an intermediate species in the vapor-phase ligand exchange of Ti(CH₃)Cl₃ with AlH(CH₃)₂ producing TiHCl₃ and Al(CH₃)₃ (singlet spin state, old bonds retained alongside the new) was studied in ωB97X-D3(BJ), where its entropy minus the summed entropies of the isolated reactants, all at 1 bar and 298 K equals -177.4 J/(mol K), its r(Ti–Al) for the extra bond linking the two reactants equals 2.81 angstrom, its Ti–Al Mayer BO (additional inter-reactant bond) equals 0.29, its r(H–Al) for the extra bond linking the two reactants equals 2.00 angstrom, its H–Al Mayer BO (additional inter-reactant bond) equals 0.14 and its Hirshfeld group charge Q of the atoms originating from the first reactant equals 0.00 e.

Within DLPNO-CCSD(T)/CBS//B3LYP-D4 plus ωB97M-V/SMD solvation, Si–Si bond rupture on H₂O attack in aqueous medium (silicon represented by the cluster SiF₃–SiH₂SiH₃) (pure water, 3 explicit water molecules added, via the associative pathway) (remark: this method missed its lab check; the change with temperature is unreliable) is found to have a common logarithm of the transition-state theory (TST) rate per bond per second in pure water at 80 °C of -3.4 and a common logarithm of the transition-state theory (TST) rate per bond per second in pure water at 160 °C of -1.9.

Within ωB97M-V/SMD//B3LYP-D4 with 12 explicit outer waters, the one-electron reduction of aqueous [TiF₃(OH)₂]⁻, with uptake of H₂O and one H⁺, to [TiF₃(OH)(H₂O)₂]⁻ (remark: the method's mean absolute error on like measurements is 0.19 V) is found to have a standard reduction potential E° versus the standard hydrogen electrode of 0.18 V.

In–P oxidation by H₂O₂(aq) in InP modeled as the In(OH)₂(H₂O)-PH₂ cluster (microsolvated by 4 additional H2O, c(etchant) = 1 mol/L, oxidation in multiple steps) was studied in r2SCAN-D4/SMD//B3LYP-D4 (remark: this method missed its lab check; B3LYP-D4 and ωB97M-V disagree, so the saddle may be misplaced; the metal has fewer neighbors than in many solids, so may react far more easily than its film; the metal may hold too few waters; ωB97M-V's barriers on metals are below measured ones), where its ΔG‡ at 25 °C (maximum rise in G from the reactants or any prior minimum) equals 68.2 kJ mol⁻¹ and its lg(k/s⁻¹) per bond from Eyring theory at 25 °C and c(etchant) = 1 mol/L equals 0.8.

Within r2SCAN-D4//ωB97X-D3(BJ), the reactant complex of the gas-phase ligand exchange WH2Cp2 + BCl3 → WHCp2Cl + BHCl2 (total electron spin 0) (remark: not checked against measurements) is found to have a H − H(separated reactants) at 298 K of -36.8 kJ mol⁻¹.

the aqueous AlCl₂(H₂O)-NH₂ + HF reaction (Al–N cleavage, AlN cluster model) (explicit solvation by 3 further H2O, 1 mol dm⁻³ etchant, mechanism in which the metal first coordinates the new ligand) was studied in ωB97M-V/SMD//B3LYP-D4 (remark: this method missed its lab check; includes the metal's uptake of water; the metal may hold too few waters), where its electronic energy of the pre-reaction complex with respect to the separated reactants equals -91.9 kJ mol⁻¹, its TS1 electronic energy relative to the free reactants (Al-F bond forms) equals -32.5 kJ mol⁻¹, its electronic energy of the uncleaved intermediate with a new non-water group attached to the metal, relative to the sum of the isolated reactant energies equals -116.3 kJ mol⁻¹, its E_elec(TS2, Al–N breaking and H transfer) − E_elec(separated reactants) equals -50.5 kJ mol⁻¹ and its electronic energy change from the isolated reactants to the product complex equals -104.6 kJ mol⁻¹.

Within HSE06 ΔSCF on r2SCAN geometries, an In atom (with a share of the trapped electrons; neighbours O at 2.11, 2.12 and 2.12 Å; nearest metal In at 2.80 Å; 1.77 Å from the defect) at an O vacancy with one H 3.6 Å away (charge -1; as H on metal; the missing O was bonded to 2 In and 2 Zn; the metals nearest to the vacant site are In at 1.8 Å, In at 2.1 Å, Zn at 2.3 Å, Zn at 2.4 Å and In at 3.5 Å) in a-In–Ga–Zn–O with cation ratio In:Ga:Zn = 1:1:4 (remark: not checked against measurements; a learned potential made the glass; it may ionize in a larger cell; metals trap two of the electrons, and in HSE06 such forms are almost never as stable as charge +1; without the cell's charged background, about 0.2 eV higher per unit of positive charge) is found to have a ΔEB(In 3d) with respect to the pristine-film In average of -0.89 eV.

A surface Si atom (bonded to 4 O, and to C of the adsorbate; 1.4 Å below the adsorbate-free surface's top heavy atom) beside intact adsorbed (benzene)(1,3-cyclohexadiene)ruthenium on dehydrated amorphous SiO₂ with strained, exposed Si sites and 1.4 free OH/nm² (surface coverage 0.69 nm⁻²) was studied in PBEsol ΔSCF on r2SCAN+rVV10 geometries (remark: its lab check passed, but had no case like this; one small patch, and a learned potential made the glass; the surface is metastable, as it has a lower form), where its BE(Si 2p3/2) relative to E_vac of the surface prior to adsorption (single-line experimental calibration) equals 108.07 eV and its Si 2p3/2 binding energy shift relative to the substrate peak equals -0.51 eV.

Within LAK on r2SCAN geometries, an O atom (bonded to 2 In and 1 Ga at 1.81 to 2.13 Å) in amorphous InGaO_x (In/Ga = 3/1) (melt-quench model no. 7, without defects) (remark: such values missed their lab check; a learned potential made the glass) is found to have a ¹⁷O quadrupolar coupling constant C_Q of 4.57 MHz.

The band of the antisymmetric deformation of CH3 bonded to N (the higher in wavenumber of 2 such; 2 modes per cell) at the reacting site after the step SiMe3(NMe2) → SiMe3* + NMe2* on clean Cu(111) surface (A_cell = 0.9 nm²) was studied in rev-vdW-DF2 (remark: such values missed their lab check in r2SCAN+rVV10; the product may have lower forms), where its intensity-weighted average harmonic wavenumber equals 1440 1/cm.

Within r2SCAN-D4//ωB97X-D3(BJ), the reactant complex of the gas-phase reaction Si(CH3)3(NHSi(CH3)3) + Si(NH2)(OSiH3)3 → Si(CH3)3(NH2) + Si(CH3)3(NHSi(OSiH3)3) (singlet; second reactant: a molecular model of an amino group on oxide; surface modeled: silicon oxynitride) (remark: not checked against measurements) is found to have a H − H(separated reactants) at 298 K of -31.4 kJ mol⁻¹.

the aqueous conversion of [Cu(C6H6NO6)(H2O)2]⁻ (octahedral, doublet, ligand bound by 1 amine N and 3 carboxyl O) to [Cu(C6H6NO6)(H2O)2]⁻ (square pyramidal, doublet, ligand bound by 1 amine N and 2 carboxyl O) (ligand, in any protonation state: nitrilotriacetate) was studied in r2SCAN-D4/SMD//B3LYP-D4 with no outer waters (remark: not checked against measurements), where its standard Gibbs free energy change at 25 °C equals 10.3 kJ mol⁻¹.